With r2SCAN+U, we obtain for CuLiO$_2$ (P2$_1$/c, #14) a magnetic moment per atom of 0.0 μB/atom. Calculations on Zr$_2$ScB$_6$ (P6/mmm, #191) with r²SCAN yield a magnetic moment per atom of 0.0 μB/atom. With r²SCAN, we obtain for HgPt$_2$Sb (Pbcm, #57) a magnetic moment per atom of 0.0 μB/atom. Calculations on Li2LuYFe2H12 (I-42d) with r²SCAN yield a magnetic moment per atom of 0.0 μB/atom. Calculations on ZnPt$_2$Sc (I4/mmm, #139) with r²SCAN yield a magnetic moment per atom of 0.0 μB/atom. With r2SCAN+U, we obtain for TaKSb$_2$O$_6$ (Pa$\bar{3}$, #205) a magnetic moment per atom of 0.0 μB/atom. With r2SCAN+rVV10, we obtain for Tl$_2$GeS$_4$ (C2/m, #12) a magnetic moment per atom of 0.0 μB/atom. With PBE0, we obtain for TaLiCs$_2$O$_4$ (Pm$\bar{3}$n, #223) a magnetic moment per atom of 0.0 μB/atom.